hR24-tungsten triboride | DFT-r2SCAN | volume 9.1 A^3/atom
AlPt₂Y₂ [#15] | DFT-r2SCAN | elastic modulus c46 8.5 GPa
Ni₁₇Ca₂ [#166] | DFT-r2SCAN | Ca-3d N(E_F) per eV per Ca atom 0.12 | Ni-3d N(E_F) per eV per Ni atom 0.94
W₂Mn₂Ca₃O₁₂ [#1] | r²SCAN+U | elastic modulus c24 -2.9 GPa | elastic modulus c25 1.6 GPa | elastic modulus c26 -29.7 GPa | elastic modulus c34 -2.8 GPa | elastic modulus c35 -3.6 GPa | elastic modulus c36 1.2 GPa